Simulation summary

According to DFT (r2SCAN), tetragonal WSi2 [I4/mmm, #139] (C11b structure, uniaxial [100] tension superimposed on a constant hydrostatic tensile stress of 2 GPa, other stress components relaxed, stress and strain relative to the hydrostatic state) (remark: past the first instability in r2SCAN) has a shortest Si–Si bond length at peak stress among bonds present in the unstrained crystal of 2.51 Å, a largest separation of initially neighboring silicon atoms at the highest stress reached of 2.77 Å, a minimum W–Si distance at maximum stress among atoms that are neighbors in the unstrained crystal of 2.6 Å and a maximum W–Si bond length at peak stress (bonds as defined in the unstrained crystal) of 2.73 Å.

At the DFT (r2SCAN) level, MoSi2 [I4/mmm] (C11b structure, under a constant hydrostatic tension of 2 GPa, in shear on (110) along [1-11], other stresses relaxed, stress and strain counted from the hydrostatic state) shows a shortest Si–Si bond length at peak stress among bonds present in the unstrained crystal of 2.53 Å, a largest separation of initially neighboring silicon atoms at the highest stress reached of 2.99 Å, a minimum Mo–Si distance at maximum stress among atoms that are neighbors in the unstrained crystal of 2.54 Å and a maximum Mo–Si bond length at peak stress (bonds as defined in the unstrained crystal) of 2.94 Å.

At the DFT (r2SCAN) level, an ordered alloy with carbon at a site fraction x = 1/8 on the silicon sublattice of Si [Fd-3m, #227] (neutral Si7C supercell, space group P-43m, (111)[11-2] shear, all other stress components relaxed) shows a shortest Si–Si bond length at peak stress among bonds present in the unstrained crystal of 2.3 Å, a largest separation of initially neighboring silicon atoms at the highest stress reached of 2.45 Å, a minimum Si–C distance at maximum stress among atoms that are neighbors in the unstrained crystal of 1.96 Å and a maximum Si–C bond length at peak stress (bonds as defined in the unstrained crystal) of 2.01 Å.

At the DFT (r2SCAN) level, Si in place of Ti at the (011) twin boundary in C54-phase TiSi2 (0.88 solutes/nm², a < b < c setting) shows a shortest Si–Si interatomic distance of 2.43 Å, a min. Si-Ti interatomic distance, d_min of 2.74 Å, a net atomic charge of the Si solute from Bader analysis of -0.11 e and a segregation-induced normal expansion of the grain boundary, relative to the undecorated boundary of 0.02 Å.